DFT results

compound; system; method; remark; E_mix (reference: GeBiInSe4 and GeBiGaSe4 sheets of the same type) [meV atom⁻¹]
Ge2Bi2InGaSe8; sheet; r²SCAN; doubtful: it includes the strain energy of another functional's geometry; 4.860